Calculated properties

boron phosphate (C222$_1$, no. 20) by DFT (r2SCAN) → calculated least direct gap 7.74 eV